## GdIrPt (space group P4122, tetragonal)
r²SCAN results
shear modulus of elasticity: 81.2 GPa
tensile modulus: 213 GPa

## PNH3Cl3 (space group P21/m)
r2SCAN+rVV10 results
formation energy per atom: -0.6 eV per atom

## Cr4Mn3As3 (space group I4/mmm)
PBE results
density: 7.31 g cm⁻³
E_hull (compound itself excluded from the hull): 111 meV atom⁻¹
cohesive energy E_c: 3.75 eV per atom
DOS at E_F: 0.73 per eV per atom

## Cs4SbF (space group I41/a, tetragonal), non-spin-polarized
PBE results
formation energy per atom: -1.1 eV per atom

## NaRh2Si2 (space group I4/mmm, tetragonal)
PBEsol results
V/N: 16 Å³/atom

## Cr4Ti4N7 (space group P4/mmm)
r²SCAN results
density: 5.66 g cm⁻³
E_hull (compound itself excluded from the hull): 65 meV atom⁻¹
cohesive energy E_c: 5.73 eV per atom
DOS at E_F: 0.31 per eV per atom

## ZnSiAsP (space group I212121, orthorhombic)
r2SCAN+rVV10 results
V/N: 20 Å³/atom

## Li7W4N8 (space group R-3m, rhombohedral)
r²SCAN results
V/N: 9 Å³/atom